Simulation summary

Within r²SCAN+rVV10, rock salt GaN with Zn on 12.5% of the cation sites and Mo on 4.17% of the cation sites (stress-free, one quasi-random Ga40Zn6Mo2N48 cell) is found to have an effective coordination number of N of 5.7 and an average bond length of N of 2.105 Å.
P on Si's site next to P on Si's site in alpha-quartz SiO2 [P3221] (charge +1, spin 1/2, about C1 symmetry, nucleus: O with 1 P at 1.56 Å and 1 Si at 1.65 Å, 1.56 Å from the atom with the most spin) was studied in r²SCAN on HSE06 geometries (remark: this charge is never the stable one), where its e²qQ/h for ¹⁷O equals -7.54 MHz and its ∫(ρ↑ − ρ↓) dV over the atom's Voronoi cell equals 0.040 electrons.
The band of the bend of NH bonded to two Si (mixed with the antisymmetric Si-N stretch of NH bonded to two Si; the higher in wavenumber of 2 such; one mode per cell) at the reacting site after the step N-H* + MoF6 → N-MoF5* + HF on NH2/NH-terminated β-Si3N4(0001) (6.0 NH2 nm⁻², 6.0 NH nm⁻²) (1.5 nm² cell) was studied in r²SCAN+rVV10 (remark: not checked against measurements; the product may have lower forms), where its integrated IR absorption intensity per cell, polarised along the surface normal equals 16 km/mol.
gaseous Rh(hfac)3 (hfac: hexafluoroacetylacetonato) was studied in PBE0-D3(BJ), where its permanent dipole moment equals 0.00 D, its HOMO level equals -8.10 eV, its calculated ΔE_HOMO-LUMO equals 4.88 eV, its ZPE equals 540.8 kJ/mol, its S°_298 equals 916 J/(mol K) and its harmonic ν̃ of the most intense IR band equals 1246 1/cm.
LuAu3 intermetallic [Pmmn] (r2SCAN structure, axes a < c < b) was studied in r2SCAN, where its Fermi velocity averaged over the Fermi surface equals 8.56 ×10⁵ m/s.
Within PBE0-D3(BJ)/SMD//B3LYP-D4, the reaction H2O + Si(OH)3(SiH2OH) → SiH3(OH) + Si(OH)4 in aqueous solution (undissociated molecules at 1 mol/L in pure water, no explicit solvent) (remark: checked against only a few measurements) is found to have a ΔrG(25 °C) of -119.5 kJ/mol.
A surface Ti atom (bonded to H and 8 Si, and to B of the adsorbate; level with the adsorbate-free surface's top heavy atom) beside reacted B2H6 (rearranged) on bare C54-TiSi2(001) (coverage 0.64 per nm²) was studied in RPBE ΔSCF on r²SCAN+rVV10 geometries (remark: its lab check passed, but had no case like this; the thin slab distorts; the surface is metastable, as it has a lower form; its calibration, in a metal, may not carry over; other products may be lower), where its Ti 2p3/2 core-level binding energy (CLBE, Fermi-level reference, aligned to one measured peak) equals 453.94 eV.
Within TASK on r²SCAN geometries, heavily doped β-Ga2O3 (C2/m) in which Sn occupies 2.5% of the Ga positions (N_Sn = 9.5×10²⁰ cm⁻³) (periodic array of neutral dopants, site beside 6 O, at the undoped r2SCAN lattice, no spin-orbit coupling) (remark: the same calculation in HSE06 missed its lab check) is found to have a Drude optical mass parallel to a for the undoped host bands rigidly filled with the same number of conduction electrons of 0.456 mₑ, a rigid-band optical effective mass of the undoped host along the b axis at the same electron density of 0.433 mₑ and a m_opt along c* of the pristine host under rigid-band electron doping to the same carrier concentration of 0.427 mₑ.